Calculations on the reaction Al* + 3 F* + pyridine(g) → Al vacancy + AlF3(py)(g) (py = pyridine) at a top Al atom (originally bonded to 6 F) on α-AlF3(01-12) at its sixfold site (1.92 nm² cell) with HSE06-D3(BJ)//r2SCAN+rVV10 (remark: not checked against measurements) yield a total reaction energy per atom removed of 3.36 eV. Calculations on the reaction Ga* + 3 F* + 2 Zn(C2H5)2(g) → Ga vacancy + GaF(C2H5)2(g) + 2 ZnF(C2H5)(g) at a top Ga atom (originally bonded to 6 F) on sixfold-coordinated site on GaF3(01-12) (2.01 nm² slab cell) with RPBE//r2SCAN+rVV10 (remark: r2SCAN+rVV10 missed its lab check on which materials etch) yield a total reaction energy per atom removed of 1.19 eV. With ωB97M-V//r2SCAN+rVV10, we obtain for the reaction Cu* + Cl* + H2O(g) → Cu vacancy + Cu(OH)(g) + HCl(g) at a top Cu atom (originally bonded to 3 Cl) on CuCl(110) facet (1.60 nm² slab cell) (remark: r2SCAN+rVV10 missed its lab check on which materials etch; the whole slab distorted, so it may not be the real surface) a total reaction energy per atom removed of 4.12 eV. Calculations on the etch reaction PbF2(s) + 2 HNMe2(g) → Pb(NMe2)2(g) + 2 HF(g) of periodic bulk crystal of PbF2 [Fm-3m] with RPBE//r2SCAN+rVV10 (remark: only r2SCAN+rVV10 has a lab check's verdict) yield a total reaction energy per atom removed of 3.38 eV. With RPBE//r2SCAN+rVV10, we obtain for the reaction Hf* + 4 F* + 3 H2(g) → HfH3F(g) + 3 HF(g) at the added Hf atom (originally bonded to 6 F) on HfF4(100) plus one HfF4 unit (1.52 nm² slab cell) (remark: r2SCAN+rVV10 missed its lab check on which materials etch) a total reaction energy per atom removed of 6.36 eV. Calculations on the etch reaction PdCl2(s) + 2 HI(g) → PdI2(g) + 2 HCl(g) of bulk PdCl2 [Pnnm] with HSE06-D3(BJ)//r2SCAN+rVV10 (remark: only r2SCAN+rVV10 has a lab check's verdict; another spin state is close in energy) yield a total reaction energy per atom removed of 1.62 eV. With HSE06-D3(BJ)//r2SCAN+rVV10, we obtain for the etch reaction MgF2(s) + iPrOH(g) → MgF(OiPr)(g) + HF(g) of periodic bulk crystal of MgF2 [P42/mnm] (remark: only r2SCAN+rVV10 has a lab check's verdict) a total reaction energy per atom removed of 4.85 eV. With RPBE//r2SCAN+rVV10, we obtain for the reaction Hf* + 4 F* + 4 HNMe2(g) → Hf vacancy + Hf(NMe2)4(g) + 4 HF(g) at a top Hf atom (originally bonded to 6 F; already out on the surface, 6.3 Å from its lattice site) on fluorinated monoclinic HfO2(-111), with 18.3 F per nm² (in a rebuilt form of the surface, 1.31 nm² cell) (remark: r2SCAN+rVV10 missed its lab check on which materials etch; the surface has many rebuilt forms, and lower ones may exist; the surface is metastable, as it has a lower form) a total reaction energy per atom removed of 6.12 eV.